compound  space group  system  functional  remark  result
gaseous MnO2Cl  -  name: chlorodioxomanganese  G0W0@ωB97X-D3(BJ)//ωB97X-D3(BJ)  not checked against measurements; a ground state's spin is unsure  binding energy of the occupied level numbered 13 from the HOMO, degenerate sets counted once 14.9 eV; binding energy of the occupied level numbered 14 from the HOMO, degenerate sets counted once 15.1 eV; binding energy of the occupied level numbered 15 from the HOMO, degenerate sets counted once 15.2 eV; binding energy of the occupied level numbered 16 from the HOMO, degenerate sets counted once 15.6 eV; binding energy of the occupied level numbered 17 from the HOMO, degenerate sets counted once 15.7 eV; binding energy of the occupied level numbered 18 from the HOMO, degenerate sets counted once 16.1 eV
Ir(111) with no preadsorbed species  -  band of the antisymmetric deformation of CH3 bonded to Pt (mixed with the antisymmetric deformation of CH3 bonded to C; antisymmetric deformation of CH3 bonded to Ir; 5 modes per cell) at the reacting site after the step Pt(MeCp)Me3 → Pt(MeCp)Me2* + Me*, 1.0 nm² surface cell  r2SCAN+rVV10  other bonds also changed, which the equation doesn't show; the product may have lower forms  participation of the named motion in the band 70 %
monoclinic Ga2O3  -  Si–Zn complex (Si_Ga–Zn_Ga), defect charge 0, Ga site with CN = 4, C1 point symmetry  DFT (r2SCAN)  -  average Si–O bond length over 4 bonds to the defect Si 1.650 Å; total magnetic moment (spin contribution) 0 μB
WN  Pm-3m  C migration by the interstitial mechanism, on the way C takes a site of N and pushes that atom out, under 1 bar each of CH4 and H2, as if the solution stayed dilute and no compound formed  PBEsol + harmonic transition-state theory on rescaled r2SCAN geometries and vibrations  not checked against measurements; a lower path may have been missed; reaching this path from the most stable site may cost more; beyond the dilute limit, so only a formal value  log10 permeability in atoms/(m·s) at 800 °C -2.8
reaction Rh(EtCp)(cod)* → Rh(cyclo[C(CHCH3)CHCHCHCH])(cod)* + H* on Rh(211) precovered with 7.9 O per nm²  -  1.78 nm² cell, cod: 1,5-cyclooctadiene  rev-vdW-DF2  the barrier may be too high, as the path starts above the reactants' lowest state; the surface itself rearranges; the layer rearranges into a higher form than its reference, and a lower one may exist  length of the breaking C-H bond in the transition state 1.53 Å; modulus of the imaginary harmonic frequency of the transition structure on a rigid slab 757 cm-1; Bader charge on the adsorbate in the transition state (net) 0.51 e; ZPE correction to the forward barrier -0.12 eV
AlI3(a) → AlI2(a) + I(a) on the Al-terminated (100) face of NiAl  -  -  harmonic transition-state theory on optB88-vdW//rev-vdW-DF2  the same calculation in rev-vdW-DF2 missed its lab check on barriers; an adsorbate has partly split; it probably has a faster way to split  log10 kb (s⁻¹ per site, unit coverages) at 300 °C 8.1
C  Fd-3m  B on C's site next to N on C's site, charge -1, spin 1/2, about Cs symmetry, nucleus: C with 4 C at 1.48 to 1.55 Å, 1.48 Å from the atom with the most spin, mean of 2 alike  hybrid DFT (HSE06)  -  smallest-magnitude principal component of the carbon-13 HFC tensor -22.0 MHz; middle principal component of the carbon-13 HFC tensor (ordered by magnitude) -24.1 MHz; ¹³C hyperfine principal value Azz (largest in magnitude) -25.0 MHz; core-polarization contribution to the ¹³C isotropic hyperfine coupling constant 3.20 MHz
the second transition state in the aqueous oxidation of the Si-Si bond of SiF3-SiF3 (a cluster model of silicon) by HO2⁻  -  3 further explicit waters, etchant at 1 mol/L, multistep oxidation; at this point: Si-O forms  ωB97M-V/SMD//B3LYP-D4  -  Si(central)–Si(leaving) Wiberg index 0.80; charge of the central Si in Knizia's intrinsic atomic orbital scheme 1.60 e; q_IAO(leaving Si) 1.52 e; Si-O Wiberg bond order (forming bond) 0.08
In-Ga-Zn oxide (amorphous, 1:3:6 metal atomic ratio)  -  O atom (bonded to 2 Ga and 1 Zn at 1.84 to 1.91 Å), defect-free, melt-quenched sample 8  DFT (r2SCAN)  such values missed their lab check; a learned potential made the glass  ¹⁷O quadrupole coupling constant (C_Q) 5.72 MHz; quadrupolar asymmetry parameter ηQ 0.08
monoclinic ZrO2  No. 14  Nb–H complex (Nb_Zr–H_i), most stable geometry for each charge state  DFT (r2SCAN)  not checked against measurements  (+1/0) CTL above the VBM 2.69 eV; pressure coefficient of the (+1/0) transition level relative to the valence band maximum 1 meV/GPa; rate of change with pressure of EC − ET for the (+1/0) level 0 meV/GPa
As-site vacancy near the interface of Al2O3 atop As-terminated In0.5Ga0.5As(001)  -  9.7 Å deep in In0.5Ga0.5As, measured from interface 1 (upper As-terminated (001) face of In0.5Ga0.5As against Al2O3), 2 Ga + 2 In neighbours  HISS  one site in one model; the same calculation in HSE06 missed its lab check  effective correlation energy U_eff at charge state +2 -0.57 eV; effective correlation energy U_eff at charge state +1 1.40 eV
AlN  -  Hf–Si complex (Hf_Al–Si_Al), most stable geometry for each charge state  hybrid DFT (HSE06)  not checked against measurements  lowest of the three principal elastic dipole components, charge +1, Fermi level pinned to the VBM (positive = lattice dilation) 3.2 eV; middle of the three eigenvalues of the elastic dipole P, charge state q = +1, Fermi level pinned at the VBM, P > 0 for expansion 8.2 eV; maximum eigenvalue of the elastic dipole tensor Pij for q = +1 and EF = E_VBM (positive = expansive) 9.7 eV